{"compound": "LaScMg2Ag4", "space_group": "R-3m", "method": "r²SCAN", "bulk modulus B_0 [GPa]": 64}